palladium, (111) slab, thickness: approx. 9 Å by PBEsol => work function Φ 5.39 eV
AlCu, (112̄0) slab, ~8 Å thick ({110} of the parent cubic lattice), outermost Cu replaced by Pt by PBEsol => work function Φ 4.69 eV
(110)-oriented CoAl₃ surface (P4/mmm), 9.7 Å slab by PBE => work function Φ 4.50 eV
(010)-oriented orthorhombic platinum silicide surface (Pnma), 5.5 Å slab by PBEsol => work function Φ 4.82 eV [measured: PtSi (Pnma): work function = 5.4 eV (approximate mid-value of reported values)]
VS2 (P-3m1), sheet, 3 layers by PBE+D3(BJ) => work function Φ 5.50 eV
PtAuSn₈, (010) slab, thickness t ≈ 12 Å (ordered-cell indices), Ga substitution at the outermost Sn sites by PBE => work function Φ 3.87 eV
(110)-oriented TaNbC₂ surface (P4/mmm), 6.7 Å slab by PBEsol => work function Φ 3.57 eV
(101̄0)-oriented Ba₂TiNbS₆ surface (P3̄m1), 11.5 Å slab by PBE => work function Φ 3.42 eV